Computed values

When the (100) face of tetragonal ScSnTe (scandium tin telluride) in #129 (10.1-Å-thick slab) is calculated with r2SCAN+SOC, the workfunction is 4.52 eV.
When a (001) film of Mg2Pd2Ga3 intermetallic (approximately 12 Å thick, indexed in the ordered unit cell, with In on the outermost Ga sites) is calculated with GGA-PBEsol, the workfunction is 3.96 eV.
We ran HISS on the (001) face of orthorhombic Y2Te3 (yttrium(III) telluride) in #70 (6.4-Å-thick slab) (remark: doubtful: it includes the strain energy of another functional's geometry) and found that its surface energy per unit area is 0.44 J/m^2.
When the (001) face of monoclinic Au5Cu2 intermetallic in #15 (7.3-Å-thick slab) is calculated with GGA-PBEsol (remark: doubtful: the cells may differ in a second way, such as a distortion that only some of them made, so their differences needn't come from the stated change), the surface energy per unit area is 1.23 J/m^2.